DFT results

We ran DFT-r2SCAN on Lu5MgAl5SiO18 (space group P-1) and found that its density is 7.72 g/cm³, its energy above competing phases is 60 meV/atom and its cohesive energy is 6.71 eV/atom. We ran DFT-r2SCAN on Sr16Ti16O47S (space group Fmm2) and found that its density is 5.04 g/cm³, its energy above competing phases is 26 meV/atom and its cohesive energy is 6.40 eV/atom. When Na2Pd5GeI2Br2 (space group I4/mmm) (no spin) is calculated with r²SCAN+rVV10, the formation energy is -0.74 eV/atom. When CsGaTeSe (space group C2/c, monoclinic) is calculated with DFT-r2SCAN, the formation energy is -1.05 eV/atom.